DFT results

- Ru$_{2}$Sc$_{3}$Si (P4/mmm): PBEsol C$_{33}$ 217.2 GPa, C$_{44}$ 69.54 GPa, direction-averaged Drude plasma frequency 4.909 eV, Drude plasma frequency for light polarized in the basal plane 5.498 eV, c-axis Drude plasma frequency 3.443 eV, ⟨ρλ⟩ (orientational average) 13.37 10⁻¹⁶ Ω m²
- TiSi$_{4}$C$_{5}$ (I$\bar{4}$m2): PBEsol C$_{33}$ 353.3 GPa, C$_{44}$ 82.92 GPa, Poisson's ratio (Voigt–Reuss–Hill average) 0.287, aggregate compressional wave velocity V$_{P}$ 10.13 km s⁻¹, v$_{t}$ (polycrystal) 5.543 km s⁻¹, Debye temperature derived from elastic moduli 831.4 K
- W$_{3}$Te$_{4}$ (P6$_{3}$/m): PBEsol C$_{33}$ 154.8 GPa, C$_{44}$ 59.13 GPa, Poisson's ratio (Voigt–Reuss–Hill average) 0.227, aggregate compressional wave velocity V$_{P}$ 3.520 km s⁻¹, v$_{t}$ (polycrystal) 2.093 km s⁻¹, Debye temperature derived from elastic moduli 241.6 K
- Cu$_{2}$Ni$_{2}$Ge (P$\bar{3}$m1): PBEsol C$_{33}$ 279.3 GPa, C$_{44}$ 34.76 GPa, direction-averaged Drude plasma frequency 6.051 eV, Drude plasma frequency for light polarized in the basal plane 6.247 eV, c-axis Drude plasma frequency 5.640 eV, ⟨ρλ⟩ (orientational average) 7.926 10⁻¹⁶ Ω m²
- GeO$_{2}$ (I4$_{1}$/amd): r2SCAN C$_{33}$ 282.5 GPa, C$_{44}$ 94.89 GPa, Poisson's ratio (Voigt–Reuss–Hill average) 0.289, aggregate compressional wave velocity V$_{P}$ 7.713 km s⁻¹, v$_{t}$ (polycrystal) 4.204 km s⁻¹, Debye temperature derived from elastic moduli 639.8 K; vs experiment: GeO2 (amorphous): longitudinal speed of sound = 3.61 km/s (290 K), transverse speed of sound = 2.21 km/s (290 K); GeO2 (amorphous, vitreous): Poisson's ratio = 0.19 (77 K); GeO2 (tetragonal, P42/mnm): Debye temperature = 870 K
- TaTiC (I4$_{1}$md): PBEsol C$_{33}$ 230.0 GPa, C$_{44}$ 117.5 GPa, Poisson's ratio (Voigt–Reuss–Hill average) 0.374, aggregate compressional wave velocity V$_{P}$ 5.267 km s⁻¹, v$_{t}$ (polycrystal) 2.362 km s⁻¹, Debye temperature derived from elastic moduli 335.7 K
- CoSrSi (P4/nmm): HSE06 C$_{33}$ 38.53 GPa, C$_{44}$ 18.06 GPa, Poisson's ratio (Voigt–Reuss–Hill average) 0.187, aggregate compressional wave velocity V$_{P}$ 4.454 km s⁻¹, v$_{t}$ (polycrystal) 2.763 km s⁻¹, Debye temperature derived from elastic moduli 320.2 K
- La$_{4}$GeP (P4/mmm): PBEsol C$_{33}$ 80.18 GPa, C$_{44}$ 14.06 GPa, direction-averaged Drude plasma frequency 3.147 eV, Drude plasma frequency for light polarized in the basal plane 3.172 eV, c-axis Drude plasma frequency 3.095 eV, ⟨ρλ⟩ (orientational average) 19.35 10⁻¹⁶ Ω m²
- RuNbZrC (P$\bar{6}$m2): PBEsol C$_{33}$ 406.3 GPa, C$_{44}$ 54.76 GPa, Poisson's ratio (Voigt–Reuss–Hill average) 0.331, aggregate compressional wave velocity V$_{P}$ 6.225 km s⁻¹, v$_{t}$ (polycrystal) 3.131 km s⁻¹, Debye temperature derived from elastic moduli 431.0 K
- Ta2NbWS6 (R3): PBEsol C$_{33}$ 267.2 GPa, C$_{44}$ 132.0 GPa, Poisson's ratio (Voigt–Reuss–Hill average) 0.327, aggregate compressional wave velocity V$_{P}$ 5.414 km s⁻¹, v$_{t}$ (polycrystal) 2.745 km s⁻¹, Debye temperature derived from elastic moduli 355.2 K
- Hf5W (P4/mmm): PBEsol C$_{33}$ 139.3 GPa, C$_{44}$ 63.34 GPa, direction-averaged Drude plasma frequency 5.000 eV, Drude plasma frequency for light polarized in the basal plane 5.671 eV, c-axis Drude plasma frequency 3.265 eV, ⟨ρλ⟩ (orientational average) 7.692 10⁻¹⁶ Ω m²
- MgScGa2 (P4/mmm): HSE06 C$_{33}$ 153.9 GPa, C$_{44}$ 61.34 GPa, Poisson's ratio (Voigt–Reuss–Hill average) 0.178, aggregate compressional wave velocity V$_{P}$ 5.631 km s⁻¹, v$_{t}$ (polycrystal) 3.525 km s⁻¹, Debye temperature derived from elastic moduli 440.2 K